DFT results

At the DFT (r2SCAN) level, Al on Mg's site next to F on O's site in MgO (Fm-3m) shows a relative energy of the most stable configuration found at 3.64 Å separation (q = +2, closest pair set to zero) of -0.28 eV and a relative energy of the most stable configuration found at 4.7 Å separation (q = +2, closest pair set to zero) of -0.27 eV. According to DFT (r2SCAN), a F dopant on a N site adjacent to an As dopant on a N site (F$_\text{N}$–As$_\text{N}$) in gallium mononitride has a relative energy of the most stable configuration found at 4.5 Å separation (q = +2, closest pair set to zero) of 0.17 eV. According to DFT (r2SCAN), Ge on Zr's site next to Hf on Zr's site in monoclinic ZrO2 (P21/c) has a relative energy of the most stable configuration found at 4.56 Å separation (q = 0, closest pair set to zero) of 0.01 eV. According to DFT (r2SCAN), Sr on La's site next to Sr on La's site in hexagonal La2O3 (P-3m1) has a relative energy of the most stable configuration found at 5.45 Å separation (q = -2, closest pair set to zero) of 0.04 eV and a relative energy of the most stable configuration found at 5.51 Å separation (q = -2, closest pair set to zero) of -0.05 eV. At the DFT (r2SCAN) level, S on C's site next to Ti on Si's site in 4H-SiC (P63mc) shows a relative energy of the most stable configuration found at 3.15 Å separation (q = +2, closest pair set to zero) of 0.66 eV, a relative energy of the most stable configuration found at 3.61 Å separation (q = +2, closest pair set to zero) of 0.79 eV and a relative energy of the most stable configuration found at 4.4 Å separation (q = +2, closest pair set to zero) of 0.83 eV. According to DFT (r2SCAN), Al on Zn's site next to Cl on O's site in wurtzite ZnO (P63mc) has a relative energy of the most stable configuration found at 3.23 Å separation (q = +2, closest pair set to zero) of -0.43 eV, a relative energy of the most stable configuration found at 3.79 Å separation (q = +2, closest pair set to zero) of -0.58 eV and a relative energy of the most stable configuration found at 4.57 Å separation (q = +2, closest pair set to zero) of -0.63 eV. According to DFT (r2SCAN), B on Si's site next to P on Si's site in diamond cubic Si (Fd-3m) has a relative energy of the most stable configuration found at 3.85 Å separation (q = 0, closest pair set to zero) of -0.03 eV, a relative energy of the most stable configuration found at 4.52 Å separation (q = 0, closest pair set to zero) of 0.00 eV and a relative energy of the most stable configuration found at 5.45 Å separation (q = 0, closest pair set to zero) of 0.05 eV. According to DFT (r2SCAN), a Si dopant on an In site adjacent to a Mo dopant on an In site (Si$_\text{In}$–Mo$_\text{In}$) in cubic diindium trioxide has a relative energy of the most stable configuration found at 5.08 Å separation (q = +4, closest pair set to zero) of 0.59 eV and a relative energy of the most stable configuration found at 5.13 Å separation (q = +4, closest pair set to zero) of 0.52 eV. At the DFT (r2SCAN) level, a N dopant on a S site adjacent to a Cl dopant on a S site (N$_\text{S}$–Cl$_\text{S}$) in molybdenite (moly disulfide) (P6$_{3}$/mmc, No. 194) shows a relative energy of the most stable configuration found at 4.44 Å separation (q = 0, closest pair set to zero) of 0.26 eV and a relative energy of the most stable configuration found at 4.77 Å separation (q = 0, closest pair set to zero) of 0.51 eV. At the DFT (r2SCAN) level, a N dopant on an O site adjacent to a Li dopant on a Zn site (N$_\text{O}$–Li$_\text{Zn}$) in indium gallium zinc oxide (P2/m, No. 10) (alloy with ordered site occupancy) shows a relative energy of the most stable configuration found at 3.79 Å separation (q = -2, closest pair set to zero) of -0.40 eV, a relative energy of the most stable configuration found at 3.85 Å separation (q = -2, closest pair set to zero) of -0.41 eV, a relative energy of the most stable configuration found at 4.04 Å separation (q = -2, closest pair set to zero) of -0.33 eV and a relative energy of the most stable configuration found at 5.02 Å separation (q = -2, closest pair set to zero) of -0.44 eV. According to DFT (r2SCAN), B on Si's site next to Ge on Si's site in β-Si3N4 (P63/m) has a relative energy of the most stable configuration found at 3.89 Å separation (q = -1, closest pair set to zero) of 0.11 eV. According to DFT (r2SCAN), a N dopant on an O site adjacent to a N dopant on an O site (N$_\text{O}$–N$_\text{O}$) in monoclinic gallium sesquioxide has a relative energy of the most stable configuration found at 4.14 Å separation (q = -2, closest pair set to zero) of -0.16 eV. According to DFT (r2SCAN), the In vacancy adjacent to a Si dopant on an In site (V$_\text{In}$–Si$_\text{In}$) in indium monophosphide (remark: Si_In–v_In can rearrange into a lower defect) has a relative energy of the most stable configuration found at 5.91 Å separation (q = -2, closest pair set to zero) of 0.29 eV. At the DFT (r2SCAN) level, a Zn dopant on an Al site adjacent to a Hf dopant on an Al site (Zn$_\text{Al}$–Hf$_\text{Al}$) in α-aluminum(III) oxide (R$\bar{3}$c, No. 167) shows a relative energy of the most stable configuration found at 3.85 Å separation (q = 0, closest pair set to zero) of 0.39 eV. At the DFT (r2SCAN) level, Zr on Hf's site next to Zr on Hf's site in monoclinic HfO2 (P21/c) shows a relative energy of the most stable configuration found at 4.54 Å separation (q = 0, closest pair set to zero) of 0.00 eV. According to DFT (r2SCAN), Hf on Al's site next to Hf on Al's site in wurtzite AlN (P63mc) has a relative energy of the most stable configuration found at 4.37 Å separation (q = +2, closest pair set to zero) of -0.20 eV. At the DFT (r2SCAN) level, a Si dopant on a Ga site adjacent to a Mg dopant on a Ga site (Si$_\text{Ga}$–Mg$_\text{Ga}$) in gallium monophosphide shows a relative energy of the most stable configuration found at 5.45 Å separation (q = 0, closest pair set to zero) of 0.14 eV. At the DFT (r2SCAN) level, a F dopant on an O site adjacent to an Al dopant on a Si site (F$_\text{O}$–Al$_\text{Si}$) in zirconium(IV) silicate (I4$_{1}$/amd, No. 141) shows a relative energy of the most stable configuration found at 3.32 Å separation (q = 0, closest pair set to zero) of 0.76 eV, a relative energy of the most stable configuration found at 3.56 Å separation (q = 0, closest pair set to zero) of 0.77 eV, a relative energy of the most stable configuration found at 4.01 Å separation (q = 0, closest pair set to zero) of 0.62 eV and a relative energy of the most stable configuration found at 4.36 Å separation (q = 0, closest pair set to zero) of 0.78 eV. At the DFT (r2SCAN) level, the Ga vacancy adjacent to a S dopant on an As site (V$_\text{Ga}$–S$_\text{As}$) in gallium monoarsenide shows a relative energy of the most stable configuration found at 4.7 Å separation (q = -2, closest pair set to zero) of 0.67 eV. According to DFT (r2SCAN), As on Te's site next to In on Cd's site in zinc-blende CdTe (F-43m) has a relative energy of the most stable configuration found at 5.44 Å separation (q = 0, closest pair set to zero) of 0.33 eV. At the DFT (r2SCAN) level, a Sn dopant on a Ge site adjacent to a P dopant on a Ge site (Sn$_\text{Ge}$–P$_\text{Ge}$) in zinc-blende SiGe (alloy with ordered site occupancy) (remark: P_Ge–Sn_Ge(+1) can rearrange into a lower defect) shows a relative energy of the most stable configuration found at 5.55 Å separation (q = +1, closest pair set to zero) of 0.03 eV. At the DFT (r2SCAN) level, S on Ge's site next to Si on Ge's site in diamond-cubic Ge (Fd-3m) shows a relative energy of the most stable configuration found at 4.01 Å separation (q = +2, closest pair set to zero) of -0.03 eV, a relative energy of the most stable configuration found at 4.71 Å separation (q = +2, closest pair set to zero) of -0.05 eV and a relative energy of the most stable configuration found at 5.68 Å separation (q = +2, closest pair set to zero) of -0.05 eV. According to DFT (r2SCAN), a F dopant on an O site adjacent to a F dopant on an O site (F$_\text{O}$–F$_\text{O}$) in tetragonal germanium(IV) oxide has a relative energy of the most stable configuration found at 3.76 Å separation (q = +2, closest pair set to zero) of 0.31 eV, a relative energy of the most stable configuration found at 3.82 Å separation (q = +2, closest pair set to zero) of 0.50 eV, a relative energy of the most stable configuration found at 4.3 Å separation (q = +2, closest pair set to zero) of -0.01 eV and a relative energy of the most stable configuration found at 4.41 Å separation (q = +2, closest pair set to zero) of -0.02 eV. According to DFT (r2SCAN), Ta on Sn's site next to Zn on Sn's site in rutile SnO2 (P42/mnm) has a relative energy of the most stable configuration found at 4.76 Å separation (q = -1, closest pair set to zero) of 0.77 eV.